Simulation summary

[r2SCAN] RbCmO2 [R-3m]: cell volume per atom = 18.4 A^3/atom